DFT results

Compound, Symmetry, Case, Theory, Remark, E_vac − E_F [eV]
Ta5W (0 1 0), "Cmmm, orthorhombic", film thickness 13.8 Å, vdW-DF, -, 4.3
AgAu6In3 (0 1 0), "P2_1/m, monoclinic", film thickness 4.6 Å, rev-vdW-DF2, -, 4.7
CaCdPd (1 0 0), "Pnma, orthorhombic", film thickness 10.8 Å, HSE, -, 3.9
Ag2AlLa8 (0 1 0), "C2/m, monoclinic", film thickness 7.7 Å, BLYP, "doubtful: the cells may differ in a second way, such as a distortion that only some of them made, so their differences needn't come from the stated change", 1.7
CrRh2 (0 0 1), "I4_1/amd, tetragonal", film thickness 22.6 Å, vdW-DF, -, 4.6
FeNb2 (1 0 0), "I4/mmm, tetragonal", film thickness 6.2 Å, r²SCAN+rVV10, -, 4.0
FeHf4 (1 0 0), "I4/m, tetragonal", film thickness 7.7 Å, r²SCAN, -, 3.5
CuTe2Zn (11-20), "P3m1, trigonal", film thickness 6.2 Å, GGA-PBEsol, -, 5.3
HfScZn2, -, "slab model of the (110) surface, thickness t ≈ 9 Å", r²SCAN, -, 4.1
Au2InTm2 (1 0 0), "P4/mbm, tetragonal", film thickness 3.9 Å, GGA-PBEsol, -, 3.3
CaCo2P2 (1 0 0), "P4/nmm, tetragonal", film thickness 3.8 Å, BEEF-vdW, -, 3.9
BiC2Sc4Zn (11-20), "P-6m2, hexagonal", film thickness 8.4 Å, HSE, -, 2.8